DFT results

compound; space group; case; method; result
ZrNi3Au2; P63mc, #186; no spin; r2SCAN meta-GGA; formation enthalpy -0.34 eV atom⁻¹
CeIrCuGe2; P4/nmm, #129; -; DFT (PBE); "shear modulus 39.9 GPa; tensile modulus 108 GPa"
MgMn4GeAs2; Aem2, #39; -; r2SCAN meta-GGA; volume per atom 20.4 A^3/atom
La5S8I15; P1, #1; -; r2SCAN meta-GGA; "crystal density 4.13 g cm⁻³; energy relative to the most stable decomposition products 18 meV atom⁻¹; energy of cohesion 3.47 eV atom⁻¹"
Zr2HgGe2Te2; I4/mmm; -; r2SCAN meta-GGA; "shear modulus 26 GPa; tensile modulus 63 GPa"
Na4LiF5; R-3m, #166; -; r2SCAN meta-GGA; volume per atom 11.3 A^3/atom
PNH3I3; Cm, #8; -; optB86b-vdW; net magnetic moment μ 0.00 μ_B/atom
BaLa2S6; Pmn21, #31; -; r²SCAN+rVV10; net magnetic moment μ 0.00 μ_B/atom